First-principles data

1. AlPTe2Se2 [P1]: r2SCAN+D3(BJ) effective mass of electrons 0.53 m₀
2. Mg7MnO8 [P4/mmm], +0.5% uniaxial strain along [110]: r2SCAN meta-GGA magnetic moment per atom 0.31 μ_B/atom
3. In3Co2Mn [P4/mmm, #123]: DFT (PBEsol) near-Fermi-level density of states (DOS, window half-width ≈ 0.2 eV) 0.604 states/eV per atom, spin polarization ratio near the Fermi energy -20.92 %, largest on-site spin moment 3.010 μB, magnetocrystalline anisotropy energy (positive for an easy axis) 0.091 meV per atom, volumetric magnetocrystalline anisotropy Kmc (positive for easy axis, negative for easy plane) 0.960 MJ/m³, orbital moment of the most magnetic element 0.027 μB
4. NiAgI4 [C2, #5]: GAM theoretical Eg 0.00 eV